First-principles data

bare anatase TiO2(101), surface O atom (bonded to H and 2 Ti; level with the adsorbate-free surface's top heavy atom) beside reacted hexafluoroacetylacetone (enol) (split into C5HF6O2 (on Ti) and H (on O)), coverage 0.86 per nm² by r2SCAN ΔSCF on r2SCAN+rVV10 geometries (remark: its lab check passed, but had no case like this; other products may be lower) -> O 1s XPS binding energy referred to the vacuum level of the surface before adsorption and calibrated to a single measured peak 537.35 eV, O 1s core-level shift with respect to the substrate line 1.76 eV, initial-state contribution to the O 1s core-level shift relative to the substrate peak 0.53 eV, O 1s XPS shift due to final-state effects, measured from the substrate's own peak 1.23 eV
bare Cu(111), tricarbonyl(2,3-dimethylbutadiene)ruthenium adsorbed on a full inhibitor layer of aniline (bound by aniline → C6H6N* + ½ H2; 5.4 per nm²), 1.48 nm² cell by r2SCAN+rVV10 (remark: not checked against measurements) -> molecular ΔE_ads (negative for binding) -0.48 eV
reaction of the F⁻ anion with InF2(H2O)–OIn(OH)2(H2O) (model compound for In2O3) that cleaves the In–O linkage in water, 3 additional explicit H₂O, etchant at 1 mol L⁻¹, path starting with binding of the new group at the metal center by ωB97M-V/SMD//B3LYP-D4 (remark: this method missed its lab check; the change with temperature is unreliable; the metal has fewer neighbors than in many solids, so may react far more easily than its film; the metal may hold too few waters; ωB97M-V's barriers on metals are below measured ones; forms with a further bridge, which can be much lower, were left out) -> activation free energy at 80 °C (largest rise from the reactants or any earlier minimum) 54.2 kJ/mol, log10 of the per-bond transition state theory rate in s⁻¹ at 80 °C in 1 M etchant 4.8
N_O in amorphous In-Ga-Zn-O (In:Ga:Zn = 1:3:2), O site with bonds to Ga (1.84, 1.85 Å) and Zn (1.99 Å) before defect formation, ε_F at the CBM, μ = ½E(N2) and ½E(O2) by DD-PBE0 (remark: a learned potential made the glass; not checked against measurements, and a related check on crystals missed; a single hole may be bound too weakly; one site in one model) -> energy required to form the defect in charge state 0 4.54 eV
α-cristobalite SiO2(101) with 4.9 single silanols per nm², reaction O-[C3H9Si]* + MoO2Cl2 → O-MoOCl2(O[C3H9Si])* at a full inhibitor layer of (dimethylamino)trimethylsilane (bound by SiMe3(NMe2) + H* → SiC3H9* + C2H7N; 2.5 per nm²), 1.63 nm² cell, gas at 10 Pa by transition-state theory on r2SCAN+rVV10 (remark: not checked against measurements; the product can fall back, so it assumes a further step that takes 1 s; with estimated vibrations) -> lg(r_net / s⁻¹) per site, competing pathways excluded, T = 250 °C -16.2, lg(r_net / s⁻¹) per site, competing pathways excluded, T = 400 °C -13.0, lg(r_net / s⁻¹) per site, competing pathways excluded, T = 550 °C -12.0
clean (100) facet of the cubic polymorph of TaN (distorted structure), C atom (in C5H7O; bonded to O and 2 C) of reacted acetylacetone (enol) (split into C5H7O (on Ta) and OH (on Ta)), adsorption density 0.65 nm⁻² by r2SCAN+rVV10 (remark: the thin slab distorts; the surface is metastable, as it has a lower form; other products may be lower) -> carbon–oxygen bond length 1.30 Å, smallest bond length d(C–C) 1.40 Å, longest C–C bond 1.50 Å, vertical offset Δz from the highest non-H atom of the pre-adsorption surface 2.5 Å
bare, unpassivated (0001) surface of the α polymorph of Al2O3, C atom (bonded to H, 2 C and Pt; one of 3 alike) of intact adsorbed Pt(MeCp)Me3, adsorption density 0.73 nm⁻² by PBEsol ΔSCF on r2SCAN+rVV10 geometries (remark: not checked against measurements) -> core-level C 1s binding-energy shift (relative to C bonded to H, 2 C and Pt in gaseous Pt(MeCp)Me3, 1.41, 1.43 and 2.33 Å from its heavy neighbours) -0.10 eV
F-43m InAs with [Be_In] = 1.1×10²¹ cm⁻³ (6.25% of In sites), non-SOC calculation, ordered array of charge-neutral dopants, undoped r2SCAN+rVV10 cell parameters by HSE06 on r2SCAN geometries (remark: this method missed its lab check) -> Moss–Burstein shift from rigid-band doping of the pure host to the same hole concentration 0.592 eV, optical m* (undoped host, RBA, same hole density p) 0.477 m_0, bare plasma energy for the same number of holes in the rigid bands of the undoped host 1.79 eV
layered hexagonal (held flat) GaN with Sr on 8.33% of the cation sites and Sn on 8.33% of the cation sites, stress-free, one quasi-random Ga40Sr4Sn4N48 cell by r2SCAN meta-GGA (remark: not checked against measurements) -> unit-cell dimension a 3.417 Å, c-axis lattice constant 4.804 Å
the third transition state in the aqueous cleavage of the Si-N bond of Si(NH2)(OH)2-N(SiH3)2 (a cluster model of silicon nitride) by acid hydrolysis with H3O⁺, 3 further explicit waters, etchant at 1 mol/L, associative path; at this point: H transfer by ωB97M-V/SMD//B3LYP-D4 -> Wiberg bond index (WBI) for the Si-N bond to the departing group 0.55, q_IAO(central Si) 1.81 e, IAO partial charge of the leaving nitrogen atom -1.24 e
low-density amorphous InGaZnO4 (5.24 g/cm³), O atom (neighbours Ga at 1.83 Å (which has 3 O), Ga at 1.87 Å (4 O), Zn at 1.94 Å (4 O); 2.93 Å from the defect) at an O vacancy (charge +1; the missing O was bonded to 2 In and 1 Ga; nearest metals Ga at 1.8 Å, In at 2.3 Å, In at 2.4 Å, Ga at 3.2 Å and In at 3.4 Å) by LAK on r2SCAN geometries (remark: a learned potential made the glass; this form is never the stable one in HSE06) -> s-channel spin population in the atom's projector augmented-wave sphere 0.007 electrons, p component of the local spin magnetization in the PAW sphere 0.068 electrons
Al substituting for Si at the (011) twin boundary in MnP-type NiSi, 1.51 solute atoms per nm² by r2SCAN + Landauer transport (remark: this method missed its lab check on pure metals' clean boundaries; the solute hardly binds there; the solute's site lies off the boundary plane; may not be converged) -> increase in resistance-area product over the clean boundary 0.23 fΩ m², resistance–area product (RA) 2.07 fΩ m², average reflection probability R 53.8 %, Landauer–Büttiker conductance per unit area 0.2598 ×10¹⁵ S/m²
oxygen-deficient tetragonal Hf0.5Zr0.5O2 (P42/nmc), 6.25% of O sites vacant with no charge compensation, cell and ions relaxed to zero stress, single Hf16Zr16O60 SQS cell by DFT (PBEsol) (remark: not checked against measurements) -> pseudocubic lattice parameter, shortest axis 5.044 Å, length of the middle pseudocubic axis 5.052 Å, maximum pseudocubic lattice parameter 5.147 Å
Cl_O in amorphous In-Ga-Zn-O (In:Ga:Zn = 2:1:2), O site, d(O–Zn) = 2.03, 2.08 Å and d(O–In) = 2.11, 2.25 Å in the defect-free cell, E_F = E_CBM, chemical potentials from ½Cl2 and ½O2 by HSE06 (relaxed in HSE06) (remark: a learned potential made the glass; not checked against measurements; one site in one model; includes a lasting rearrangement of the glass; the glass itself moved as HSE06 relaxed it) -> energy required to form the defect in charge state -1 1.99 eV
isolated Ta adatom on the bare AlN(10-10) surface, unreacted on the surface by HSE06+D3(BJ)//r2SCAN+rVV10 (remark: the same calculation in r2SCAN+rVV10 missed its lab check) -> E_bind vs. free atom (> 0 if bound) 4.60 eV
uncharged aqueous species [Pb(NO3)2(H2O)2], roughly pentagonal pyramidal, singlet, ligand bound by 4 O; ligand, in any protonation state: nitrate by B3LYP-D4/C-PCM with no outer waters (remark: a structure keeps a stray imaginary mode) -> highest ν_harm 3826 cm^-1